DFT results

phenol adsorbed on Si(100)-(2×1), with one OH and one H on each dimer, and every OH on the same side of the row, adsorbed without dissociation, 0.85/nm² by RPBE-D3//r2SCAN+rVV10 (remark: not checked against measurements) -> adsorption energy, defined as E(adsorbate/surface) − E(surface) − E(free adsorbate) -0.75 eV
Rh(CH2CHCH2)3 adsorbed on the Rh(111) surface precovered with 12.7 × 10^14 H atoms/cm², cell cross-section 1.57 nm^2 by rev-vdW-DF2 -> adsorbate net charge from Bader charge analysis 0.31 e, ΔΦ_ads -1.59 eV, top harmonic vibrational frequency of the adsorbed species 3143 cm-1
amorphous-phase InGaZnO4, O atom (bonded to 1 In, 1 Ga and 2 Zn; 2.71 Å from the defect) at an O vacancy holding one H (charge -1; as H on metal; the missing O was bonded to 1 Ga and 2 Zn; nearest metals Ga at 1.8 Å, Zn at 2.1 Å, In at 2.5 Å, Zn at 3.0 Å and Zn at 3.4 Å) by HSE06 on r2SCAN geometries (remark: such values missed their lab check; a learned potential made the glass; metals trap two of the electrons, and in HSE06 such forms are almost never as stable as charge +1; includes a lasting rearrangement of the glass) -> C_Q(¹⁷O) 1.91 MHz
the reaction TiCpCl3(g) + 3/2 [AlI3]2(g) + 9/2 H2(g) → TiAl(s) + AlCp(g) + AlCl3(g) + 9 HI(g) by RPBE//rev-vdW-DF2 (remark: this method missed its lab check, putting depositions too far uphill) -> reaction energy from total electronic energies 10.42 eV, reaction free energy at 200 °C with each gas at 1 bar 7.13 eV, reaction free energy at 300 °C with each gas at 1 bar 6.53 eV, reaction free energy at 400 °C with each gas at 1 bar 5.94 eV
gaseous GeMe3(OPh)⁻, doublet, anion of: trimethyl(phenoxy)germane by ωB97X-D3(BJ) (remark: the ion is at best metastable) -> maximum Hirshfeld α − β electron population of any one Me ligand 0.16, Hirshfeld spin population on the phenoxo ligand 0.17
amorphous In-Ga mixed oxide with a molar In-to-Ga ratio of 1:5, O atom (bonded to 2 In and 1 Ga; 3.25 Å from the defect) at interstitial H (charge +1; as a hydroxyl; nearest metals Ga at 2.4 Å, Ga at 2.6 Å, In at 2.7 Å, Ga at 2.9 Å and Ga at 3.6 Å) by DFT-r2SCAN (remark: not checked against measurements; a learned potential made the glass; without the cell's charged background, about 0.2 eV higher per unit of positive charge; with the core hole its sign may differ) -> O 1s binding energy shift in the initial-state approximation, relative to the O mean in the pristine film -0.21 eV, initial-state O 1s core-level binding energy shift relative to the same atom in the defect-free structure 0.08 eV
ordered Hf0.5Zr0.5O2 [#7], defect pair of hydrogen at an interstitial site and hydrogen at an interstitial site, polar orthorhombic phase, Hf and Zr in alternate (001) planes, charge 0, atom: Zr with 7 O at 2.07 to 2.37 Å and 2 H at 2.08 to 2.30 Å, 2.1 Å from the defect by HSE06 ΔSCF on r2SCAN geometries (remark: such values missed their lab check, which had only other elements) -> ΔEB(Zr 3d) relative to the perfect crystal 0.09 eV
reaction HfH2Cl2(g) + e⁻ → HfH2Cl⁺(g) + Cl⁻(g) + e⁻ by B2GP-PLYP-D3(BJ)//ωB97X-D3(BJ) (remark: not checked against measurements) -> minimum energy thermochemically required for the reaction at 0 K 9.44 eV
clean α-MoO3(010) surface with an adsorbed W_3 cluster, lowest-energy structure found, unreacted with the surface by r2SCAN+rVV10 (remark: this method missed its lab check; an atom lies within the surface; may include a change of the surface itself; rests on an intact structure that is metastable against reacting with the surface) -> binding energy per atom relative to isolated adatoms (positive = bound) -0.35 eV, binding energy of one atom to the rest of the adsorbed cluster, relative to an isolated adatom (positive if bound) -0.47 eV
adsorbed layer of C atoms on Ni/Si-terminated NiSi(111), cell cross-section 1.16 nm^2 by rev-vdW-DF2 (remark: the surface itself rearranges) -> work function for an areal density of 6.9 adsorbates per nm² 4.87 eV, mean atoms-in-molecules (Bader) net charge per adsorbate at 6.9 per square nanometre -2.17 e, work function for an areal density of 8.6 adsorbates per nm² 4.79 eV, mean atoms-in-molecules (Bader) net charge per adsorbate at 8.6 per square nanometre -2.15 e, work function for an areal density of 9.5 adsorbates per nm² 4.83 eV, mean atoms-in-molecules (Bader) net charge per adsorbate at 9.5 per square nanometre -2.14 e
the reaction SiH3OCH(CH3)2* → SiH2OCH(CH3)2* + H* on Si-terminated C49-TiSi2(021) (axes a < c < b) by RPBE//rev-vdW-DF2 (remark: not checked against measurements) -> ΔEr (each adsorbed species calculated separately) -0.85 eV
clean Ru(0001), reaction C3H7ClSi* → C3H7* + ClSi* at a full inhibitor layer of trichloro(propyl)silane (bound by Si(nPr)Cl3 → SiC3H7Cl* + 2 Cl*; 1.3 per nm²), simulation cell cross-section 1.57 nm² by transition-state theory on r2SCAN+rVV10 (remark: this method missed its lab check on layers' densities and losses; a higher saddle may lie on the way; an unconfirmed saddle; the product can fall back, so it assumes a further step that takes 1 s; the products may lie far above their lowest places; with estimated vibrations) -> log10 of the site-normalized net reaction rate in s⁻¹ at 150 °C, with competing channels neglected -2.8, log10 of the site-normalized net reaction rate in s⁻¹ at 250 °C, with competing channels neglected -2.3, log10 of the site-normalized net reaction rate in s⁻¹ at 350 °C, with competing channels neglected -1.9, log10 of the site-normalized net reaction rate in s⁻¹ at 450 °C, with competing channels neglected -1.7
gaseous InCp⁺, doublet, cation of: (cyclopentadienyl)indium by ωB97X-D3(BJ) -> zero point energy (ZPE) 2.184 eV
clean W(110), C atom (in C4H4; bonded to H and C, and to 3 W of the surface) of reacted thiophene (split into C4H4 (on W) and S (on W)), adsorbed at an areal density of 0.88/nm² by r2SCAN on r2SCAN+rVV10 geometries (remark: other products may be lower) -> ground-state Bader charge of C -0.62 e, final-state Bader charge of C, including the core-hole charge -1.32 e, Bader electrons gained by the adsorbate upon core-hole creation (overestimates the charge transfer) 0.89
amorphous In-Zn oxide (In:Zn = 1:2), O atom (bonded to 3 Zn; 3.33 Å from the defect) at an O vacancy holding one H (charge +1; as H on metal; the missing O was bonded to 3 In and 1 Zn; nearest metals Zn at 2.1 Å, In at 2.1 Å, In at 2.6 Å, In at 3.1 Å and In at 3.2 Å) by LAK on r2SCAN geometries (remark: such values missed their lab check; a learned potential made the glass) -> C_Q(¹⁷O) 4.71 MHz
vitreous ZrO2, one He atom, saddle-point configuration at one amorphous cell's Zr3O3 ring bottleneck, nearest atom 1.29 Å from the center in the gas-free matrix, minimum penetrant–matrix distance He–O 1.98 Å by r2SCAN+rVV10 (remark: a learned potential made the glass; bonds of the glass change) -> net Bader charge of the helium atom -0.05 e, maximum atomic displacement of the glass 0.84 Å, distortion energy of the glass matrix 0.84 eV
[Ti(H2O)6]3+ in water, octahedral, S = 1/2 by B3LYP-D4/C-PCM with no outer waters -> O–H bond length of the H with the most positive partial charge 0.973 Å, ZPVE 383.9 kJ/mol, CN(Ti) 6
polar orthorhombic (Pca21) ZrO2 with Gd on 3.12% of the cation sites and Ta on 3.12% of the cation sites, stress-free, one quasi-random Zr30GdTaO64 cell by DFT-r2SCAN -> direction-averaged clamped-strain static permittivity 26.2, κ along the long axis a (static, fixed strain) 22.1, εb at fixed strain (static) 28.6, static relative permittivity εr along the polar c-axis at constant strain 28.1
Al7BN8 [Cm], interstitial C, an ordered alloy by r2SCAN with HSE06 band edges (remark: a lower state may be missing; an unsure finite-size correction; the host's gap may be too narrow) -> (4+/2+) thermodynamic transition level above the valence band edge 1.23 eV, (4+/2+) thermodynamic transition level below the conduction band edge 3.86 eV
non-crystalline In–Ga–Zn oxide with [In]:[Ga]:[Zn] = 10:1:1, In atom (with a share of the trapped electrons; neighbours O at 2.16, 2.17, 2.18, 2.23 and 2.33 Å; nearest metal In at 3.15 Å; 2.03 Å from the defect) at an O vacancy (charge 0; the missing O was bonded to 3 In; nearest metals In at 1.9 Å, In at 2.0 Å, In at 2.3 Å, In at 3.5 Å and In at 3.8 Å) by r2SCAN ΔSCF (remark: not checked against measurements; a learned potential made the glass; it may ionize in a larger cell) -> In 3d core-level shift (CLS) from the mean In binding energy in the pristine film -0.39 eV
isolated Ag atom on defective free-standing ML GaS (one V_S, upper face) by HSE06+rVV10 on r2SCAN+rVV10 geometries (remark: not checked against measurements) -> energy barrier for penetration through the sheet from above, measured from the landing site 2.20 eV, penetration barrier from below, relative to the landing site 1.29 eV
the gas-phase dissociative electron attachment e⁻ + Hf(NMe2)2(OiPr) → Hf(NMe2)2⁻ + OiPr by r2SCAN-D4//ωB97X-D3(BJ) (remark: not checked against measurements) -> minimum energy thermochemically required for the reaction at 0 K 4.99 eV
clean Mo(110), C atom (bonded to H and 2 C, and to 2 Mo of the surface; one of 2 alike) of intact adsorbed (2,4-dimethylpentadienyl)(ethylcyclopentadienyl)ruthenium, adsorbed at an areal density of 0.89/nm² by RPBE ΔSCF on r2SCAN+rVV10 geometries (remark: its lab check passed, but had no case like this; partly dissociated, with a bond stretched by over 18%) -> C 1s core-level binding energy relative to EF (calibrated against one experimental peak) 284.27 eV
antipolar orthorhombic (Pbca) ZrO2 with Ga on 6.25% of the cation sites, Sc on 6.25% of the cation sites and compensating vacancies on 3.12% of the O sites, stress-free, one quasi-random Zr28Ga2Sc2O62 cell by DFT-r2SCAN (remark: not checked against measurements; the polar phase is strongly distorted) -> energy relative to the polar orthorhombic Pca2_1 phase 4.9 meV per formula unit
Mg2Au [#62], r2SCAN-relaxed structure, b < a < c by DFT-HSE06 -> resistivity–mean free path product for transport along a, constant-λ approximation 11.8 ×10⁻¹⁶ Ω m², ρλ along the b axis at constant λ 10.1 ×10⁻¹⁶ Ω m², resistivity–mean free path product for transport along c, constant-λ approximation 10.1 ×10⁻¹⁶ Ω m², resistivity × mean free path (constant MFP, based on direction-averaged conductivity) 10.6 ×10⁻¹⁶ Ω m²
vitreous Si2N2O, reaction Si-O + H2O → Si-OH + H-O of one molecule with one Si-O bond, attack at Si bearing 2 O and 2 N, leaving O attached to 2 Si with a bond angle of 89°, at one 1.67 Å bond selected for a low-energy product by r2SCAN on r2SCAN+rVV10 geometries (remark: the same calculation in r2SCAN+rVV10 missed its lab check on reaction energies; a learned potential made the glass; other bonds change too) -> net reaction energy E_rxn (reference: molecule in vacuum and empty glass matrix, negative values favorable) -0.66 eV
amorphous In-Ga-Zn oxide (In:Ga:Zn = 5:1:6), O atom (bonded to 3 In and 1 Zn; 2.85 Å from the defect) at interstitial H (charge -1; as H on metal; nearest metals Zn at 1.9 Å, In at 2.0 Å, In at 2.2 Å, Zn at 3.2 Å and Ga at 3.3 Å) by DFT-r2SCAN (remark: not checked against measurements; a learned potential made the glass; usually not the lowest form at this charge; without the cell's charged background, about 0.2 eV higher per unit of positive charge; with the core hole its sign may differ) -> O 1s binding energy shift in the initial-state approximation, relative to the O mean in the pristine film 0.00 eV, initial-state O 1s core-level binding energy shift relative to the same atom in the defect-free structure -0.25 eV
Aurivillius-phase SrBi2Ta2O9 [#36], cadmium substitutional on bismuth, using elemental reference phases for the atomic chemical potentials by rev-vdW-DF2 with HSE06 band edges (remark: not checked against measurements) -> defect formation enthalpy with the Fermi energy at midgap 1.37 eV, most stable charge state with the Fermi level at midgap -1 e
a Ge dangling bond (backed by three Ge) near the interface of GeO2 on Ge(001), 0.9 Å into the Ge from interface 1, total charge +1, reaction: Ge-H + H on an anion → bare Ge + H2 by DFT-r2SCAN (remark: one path at one site in one model; the end is hardly a minimum; a lower spin state wasn't relaxed; only H's modes are counted; not checked against measurements) -> zero-point energy correction to the forward activation energy, with hydrogen -0.143 eV, zero-point vibrational energy (ZPVE) correction to the forward barrier height, deuterium case -0.101 eV, zero-point correction to the reverse barrier with hydrogen -0.010 eV, ZPE correction to the reverse activation energy (D) -0.007 eV, ZPE correction to the reaction energy (H) -0.132 eV, reaction-energy shift from zero-point motion for ²H -0.094 eV
WSi2 [#139], tungsten self-interstitial by DFT-r2SCAN (remark: a host atom left its site as it relaxed) -> relaxation volume in a 225-site supercell 29.0 Å3, shortest defect–Si distance 2.37 Å
reaction IrO(cod)* → Ir(cod)* + O* on Ir(111), cod: 1,5-cyclooctadiene by optB88-vdW//rev-vdW-DF2 (remark: this method puts whole depositions too far uphill) -> ΔEr (each adsorbed species calculated separately) -0.27 eV
O replacing N at the 180° (21-30) DW in wurtzite-phase AlN, IDB*, 1 kink/2½ cells, kinks shift with the DW step, ε_biaxial = +2% ⊥ polar axis, q = +1, 1 defect/82 Å² of DW by LDA on r2SCAN+rVV10 geometries (remark: not checked against measurements) -> domain-wall motion barrier without the defect, for the same wall area 0.779 eV